Calculated properties

- SnHfSe₂Te₂, 2D sheet, uniaxial strain of +4% in the sheet plane, transverse to the shortest primitive vector, no Poisson relaxation: DFT-PBE (remark: doubtful) work function Φ 5.6 eV
- HfZrSe2Te2, sheet, +1.5% biaxial strain in its plane: DFT-PBE work function Φ 4.8 eV
- ReWO₆, 2D sheet: DFT-PBEsol (remark: doubtful) work function Φ 6.7 eV
- Sn₂ZrHfTe₈, 2D sheet: rSCAN work function Φ 5.3 eV